crystal, symmetry, functional, result
C15 W₂Hf, -, r2SCAN meta-GGA, formation energy -0.2 eV per atom
Pd₃Ni₃Sn₂ intermetallic, "Pmm2, no. 25", GGA-PBEsol, density of states within about 0.2 eV of the Fermi level 0.552 states/eV per atom